scalar-relativistic r²SCAN predicts that the O + As system (two neutral atoms in free space) (lowest state identified, atoms colliding head-on, vs. initial relative kinetic energy) (remark: not checked against measurements) has a distance of closest approach (at 1000 eV) of 0.4038 Å and a distance of closest approach (at 3000 eV) of 0.2594 Å.

ωB97M-V//ωB97X-D3(BJ) gives the reactant complex of the gas-phase ligand exchange ScCl3 + Al(CH3)3 → Sc(CH3)Cl2 + Al(CH3)2Cl (singlet) (remark: not checked against measurements) an enthalpy at 298 K relative to the separated reactants of -79.0 kJ/mol.

PBE0-D3(BJ)//ωB97X-D3(BJ) predicts that electron-impact ion-pair formation from gas-phase GeH₃(CF₃) yielding GeH₃⁺ and CF₃⁻ (remark: not checked against measurements) has a thermochemical threshold energy at 0 K of 9.62 eV.

optB86b-vdW on r²SCAN geometries gives interstitial Mg diffusion in WSi₂ (tungsten disilicide) [No. 139] (remark: not checked against measurements; may not be converged with the cell's size) a solution energy at the highest saddle (against bulk Mg) of 8.80 eV.

PBEsol on r²SCAN+rVV10 geometries gives a free-standing HfO₂ slab (parent phase: monoclinic P21/c, orientation: (111), cation layers: 8) (4 O replaced by 2 F apiece on each surface per 49 Å² cell) (remark: not checked against measurements) a surface energy (mean of both faces, relative to the crystal and free HF and H2O at 0 K) of -0.64 J/m², an energy relative to the bulk monoclinic (P21/c) phase and free HF and H2O at 0 K of -122.0 meV per cation, an energy change from the bare film (per O replaced by 2 F, taking up HF and giving off H2O, negative if favorable) of -1.550 eV and a magnitude of the difference between its faces' vacuum levels of 0.00 eV.

r2SCAN gives Bi on the Hf site (Bi_Hf) in hafnon (hafnium silicate) a distance from the Bi atom to its nearest neighbour, O (charge +1) of 2.14 Å, a displacement of the Bi atom from the lattice site (charge +1) of 0.00 Å, a distance from the Bi atom to its nearest neighbour, O (charge 0) of 2.21 Å and a displacement of the Bi atom from the lattice site (charge 0) of 0.00 Å.

rev-vdW-DF2 gives Ta(N(CH3)2)(NH2) adsorbed on N-terminated ε-TaN(10-11) (remark: this method missed its lab check) a formation energy (against Ta(s), CH4(g), NH3(g) and H2(g)) of -0.67 eV.

HSE06 on r²SCAN geometries gives an O atom (bonded to 2 In, 1 Ga and 1 Zn; 2.69 Å from the defect) at interstitial H (charge +1; as a hydroxyl; nearest metals Ga at 2.4 Å, In at 2.6 Å, In at 2.9 Å, In at 2.9 Å and In at 3.1 Å) in a-In–Ga–Zn–O with cation ratio In:Ga:Zn = 3:2:1 (remark: such values missed their lab check; a learned potential made the glass; includes a lasting rearrangement of the glass; the sign means little, as η is near 1) a quadrupole coupling C_Q of ¹⁷O of -2.61 MHz.

DD-PBE0 on r²SCAN geometries gives a single interstitial Li atom in a-SnO₂ (+1 charge state, Fermi level at the middle of the gap, averaged over supercells using the most stable site in each) (remark: not checked against measurements; a learned potential made the glass) a solution energy (against a free Li atom) of -6.20 eV.

r²SCAN+rVV10//rev-vdW-DF2 gives the reaction CHNH2* → CNH2* + H* on Ni(111) (remark: the same calculation in rev-vdW-DF2 missed its lab check) an activation barrier from the adsorbed reactant of 0.25 eV.

r2SCAN predicts that an O atom (bonded to 2 In and 1 Zn; 3.29 Å from the defect) at an O vacancy holding one H (charge +1; as H on metal; the missing O was bonded to 1 In, 1 Ga and 1 Zn; nearest metals Ga at 1.8 Å, Zn at 1.9 Å, In at 2.2 Å, Zn at 3.2 Å and Ga at 3.2 Å) in InGaZnO₄ quenched into the amorphous state at 270 K ps⁻¹ (remark: such values missed their lab check; a learned potential made the glass) has a quadrupole coupling C_Q of ¹⁷O of 3.19 MHz and a field-gradient asymmetry η of 0.45.

PBEsol ΔSCF on HSE06 geometries gives a C atom (bonded to 1 O at 1.47 Å and 3 Si at 1.88 to 1.93 Å; 0.6 Å into the 4H-SiC from the interface) in a stack of SiO₂/4H-SiC(11-20) stack (remark: atoms' shifts narrowly missed their lab check; one small model of the interface) a core-level C 1s binding-energy shift (relative to the mean line inside the 4H-SiC) of 1.59 eV, an initial-state part of the C 1s shift (relative to the mean line inside the 4H-SiC) of 1.28 eV and a final-state (screening) part of the C 1s shift (relative to the mean line inside the 4H-SiC) of 0.31 eV.

r²SCAN-D4//PBE0-D3(BJ) gives the gas-phase reaction Si(nPr)(OMe)3 → Si(nPr)(OMe)2 + OMe (remark: not checked against measurements) a bond dissociation enthalpy at 298 K of 472.9 kJ/mol.

r2SCAN gives the MnP-type NiSi(010) / about 5 Å of melt-quenched TaN / MnP-type NiSi(010) junction (best of 3 small samples by total energy, bottom/middle/top order, close-packed rows ∥ close-packed rows) (remark: a learned potential made the glass; the film has reacted with the leads) a mean Bader charge of the interlayer's Ta atoms of 1.80 e and a mean Bader charge of the interlayer's N atoms of -1.70 e.

rev-vdW-DF2 predicts that the reaction IrF2* + H* → IrF* + HF* on Ir(211) precovered with 3.7 N per nm² (1.09 nm² cell) (remark: this method missed its lab check on clean surfaces' barriers; an adsorbed state may be short-lived) has an activation barrier from the separately adsorbed reactants of 0.20 eV.

r²SCAN+rVV10 predicts that a shorted capacitor of wurtzite Al0.67Sc0.33N (0001) between Ta(110) electrodes (8 cation planes thick, ordered alloy with zigzag chains of the rarer cation, bcc Ta strained to fit the film, single domain) (remark: not checked against measurements; the electrode is strained by up to 5.2%; an interface reacted) has an out-of-plane zero-field polarization of the structure in the film's middle (counted from the layered hexagonal structure) of 107.4 μC/cm², an electric displacement field in the film's middle of 107.7 μC/cm² and an out-of-plane strain in the film's middle (relative to the bulk at the same in-plane lattice) of 0.2 %.